{"formula": "In7PSb6", "sg": "I-4m2", "xc": "r2SCAN+SOC", "calculated band gap [eV]": 0.00}
{"formula": "MoNi3 intermetallic", "sg": "Pm-3n", "xc": "LAK", "calculated band gap [eV]": 0.00}
{"formula": "Be2Mg2STe3", "sg": "P-4m2", "xc": "GGA-PBEsol", "calculated band gap [eV]": 1.69}
{"formula": "Al4NAs2P", "sg": "I-4", "xc": "evGW0@r2SCAN", "calculated band gap [eV]": 1.82}